Calculated properties

crystal	space group	system	functional	remark	result
PdPtS2	Pmmm	conduction-band electrons	r2SCAN with spin–orbit coupling	The undoped crystal's own electrons and holes change the coefficient by 10 μV/K or more up to 10¹⁹ per cm³ at 300 K, up to 10²⁰ at 600 K and up to 10²⁰ at 900 K, and the second set's often at heavier doping and lower temperature too. Those values, of which some even have their sign reversed, hang on the gap, and on giving electrons and holes the same relaxation time. r2SCAN usually makes a gap too narrow. HSE06 gives these bands a gap of 0.96 eV	thermopower S with 1e+18 carriers/cm³ at 900 K 2 μV/K; thermopower S with 1e+19 carriers/cm³ at 900 K -15 μV/K; thermopower S with 1e+20 carriers/cm³ at 900 K -132 μV/K; thermopower S with 1e+21 carriers/cm³ at 900 K -101 μV/K
chalcopyrite MgSnSb2	-	conduction-band electrons	HSE06 with spin–orbit coupling	-	thermopower S with 1e+18 carriers/cm³ at 900 K -566 μV/K; thermopower S with 1e+19 carriers/cm³ at 900 K -395 μV/K; thermopower S with 1e+20 carriers/cm³ at 900 K -236 μV/K; thermopower S with 1e+21 carriers/cm³ at 900 K -103 μV/K
Zn2Sn3O8	C2/m	electrons	HSE06 with spin–orbit coupling	-	thermopower S with 1e+18 carriers/cm³ at 900 K -465 μV/K; thermopower S with 1e+19 carriers/cm³ at 900 K -271 μV/K; thermopower S with 1e+20 carriers/cm³ at 900 K -106 μV/K
rhombohedral double perovskite Ba2BiSbO6	-	conduction-band electrons	r2SCAN with spin–orbit coupling	-	thermopower S with 1e+18 carriers/cm³ at 900 K -648 μV/K; thermopower S with 1e+19 carriers/cm³ at 900 K -451 μV/K; thermopower S with 1e+20 carriers/cm³ at 900 K -261 μV/K; thermopower S with 1e+21 carriers/cm³ at 900 K -106 μV/K
B2 RhAl	Pm-3m	holes	HSE06 with spin–orbit coupling	-	thermopower S with 1e+18 carriers/cm³ at 900 K -9 μV/K; thermopower S with 1e+19 carriers/cm³ at 900 K -9 μV/K; thermopower S with 1e+20 carriers/cm³ at 900 K -9 μV/K; thermopower S with 1e+21 carriers/cm³ at 900 K -8 μV/K
BaSrTe2	R-3m	conduction-band electrons	r2SCAN with spin–orbit coupling	-	thermopower S with 1e+18 carriers/cm³ at 900 K -630 μV/K; thermopower S with 1e+19 carriers/cm³ at 900 K -433 μV/K; thermopower S with 1e+20 carriers/cm³ at 900 K -240 μV/K; thermopower S with 1e+21 carriers/cm³ at 900 K -86 μV/K
SrCa4Se5	C2/m	conduction-band electrons	r2SCAN with spin–orbit coupling	-	thermopower S with 1e+18 carriers/cm³ at 900 K -638 μV/K; thermopower S with 1e+19 carriers/cm³ at 900 K -440 μV/K; thermopower S with 1e+20 carriers/cm³ at 900 K -246 μV/K; thermopower S with 1e+21 carriers/cm³ at 900 K -83 μV/K
Ca4ZnO5	I4	hole carriers	HSE06 with spin–orbit coupling	-	thermopower S with 1e+18 carriers/cm³ at 900 K 877 μV/K; thermopower S with 1e+19 carriers/cm³ at 900 K 679 μV/K; thermopower S with 1e+20 carriers/cm³ at 900 K 481 μV/K; thermopower S with 1e+21 carriers/cm³ at 900 K 282 μV/K
CaFe2O4-type SrSc2O4	-	conduction-band electrons	r2SCAN with spin–orbit coupling	-	thermopower S with 1e+18 carriers/cm³ at 900 K -639 μV/K; thermopower S with 1e+19 carriers/cm³ at 900 K -441 μV/K; thermopower S with 1e+20 carriers/cm³ at 900 K -248 μV/K; thermopower S with 1e+21 carriers/cm³ at 900 K -90 μV/K
Ba2ZrTaS6	P2_1/c	conduction-band electrons	HSE06 with spin–orbit coupling	-	thermopower S with 1e+18 carriers/cm³ at 900 K -27 μV/K; thermopower S with 1e+19 carriers/cm³ at 900 K -27 μV/K; thermopower S with 1e+20 carriers/cm³ at 900 K -26 μV/K; thermopower S with 1e+21 carriers/cm³ at 900 K -20 μV/K
Cd2Sn2AsP3	C2	conduction-band electrons	r2SCAN with spin–orbit coupling	The undoped crystal's own electrons and holes change the coefficient by 10 μV/K or more up to 10¹⁸ per cm³ at 900 K, and the second set's often at heavier doping and lower temperature too. Those values hang on the gap, and on giving electrons and holes the same relaxation time. r2SCAN usually makes a gap too narrow. HSE06 gives these bands a gap of 0.99 eV	thermopower S with 1e+18 carriers/cm³ at 900 K -281 μV/K; thermopower S with 1e+19 carriers/cm³ at 900 K -142 μV/K
B2 TiRu	-	hole carriers	r2SCAN with spin–orbit coupling	The undoped crystal's own electrons and holes change the coefficient by 10 μV/K or more up to 10²¹ per cm³ at 300 K, up to 10²¹ at 600 K and up to 10²¹ at 900 K, and the second set's often at heavier doping and lower temperature too. Those values hang on the overlap, and on giving electrons and holes the same relaxation time. HSE06 gives these bands no gap	thermopower S with 1e+18 carriers/cm³ at 900 K 10 μV/K; thermopower S with 1e+19 carriers/cm³ at 900 K 10 μV/K; thermopower S with 1e+20 carriers/cm³ at 900 K 10 μV/K; thermopower S with 1e+21 carriers/cm³ at 900 K 11 μV/K
BaAu2SnS4	I222	conduction-band electrons	r2SCAN with spin–orbit coupling	The undoped crystal's own electrons and holes change the coefficient by 10 μV/K or more up to 10¹⁸ per cm³ at 900 K, and the second set's often at heavier doping and lower temperature too. Those values hang on the gap, and on giving electrons and holes the same relaxation time. r2SCAN usually makes a gap too narrow. HSE06 gives these bands a gap of 1.46 eV	thermopower S with 1e+18 carriers/cm³ at 900 K -529 μV/K; thermopower S with 1e+19 carriers/cm³ at 900 K -348 μV/K; thermopower S with 1e+20 carriers/cm³ at 900 K -175 μV/K; thermopower S with 1e+21 carriers/cm³ at 900 K -79 μV/K
BaTi2O5	C2/m	conduction-band electrons	r2SCAN with spin–orbit coupling	-	thermopower S with 1e+18 carriers/cm³ at 900 K -653 μV/K; thermopower S with 1e+19 carriers/cm³ at 900 K -456 μV/K; thermopower S with 1e+20 carriers/cm³ at 900 K -262 μV/K; thermopower S with 1e+21 carriers/cm³ at 900 K -101 μV/K
K2(HCO3)F·H2O	P2_1/m	conduction-band electrons	r2SCAN with spin–orbit coupling	-	thermopower S with 1e+18 carriers/cm³ at 900 K -572 μV/K; thermopower S with 1e+19 carriers/cm³ at 900 K -375 μV/K; thermopower S with 1e+20 carriers/cm³ at 900 K -188 μV/K
ilmenite-type ZnGeO3	-	hole carriers	HSE06 with spin–orbit coupling	-	thermopower S with 1e+18 carriers/cm³ at 900 K 910 μV/K; thermopower S with 1e+19 carriers/cm³ at 900 K 712 μV/K; thermopower S with 1e+20 carriers/cm³ at 900 K 514 μV/K; thermopower S with 1e+21 carriers/cm³ at 900 K 316 μV/K